Calculated properties

Calculations on osmium monosilicide (OsSi) in Pm-3m (Os-rich by 0.2 at.%) with PBEsol + transition-state theory with r²SCAN vibrations (remark: the same calculation in r2SCAN missed its lab check on diffusion in compounds; a lower path may exist) yield an activation energy for net-transport (non-tracer) diffusion of whole formula units at 300 °C of 2.96 eV, a log10 of the mass-transport (not tracer) diffusion coefficient of whole formula units in cm²/s at 100 °C of -45.5, a log10 of the mass-transport (not tracer) diffusion coefficient of whole formula units in cm²/s at 300 °C of -31.5 and a log10 of the mass-transport (not tracer) diffusion coefficient of whole formula units in cm²/s at 400 °C of -27.6.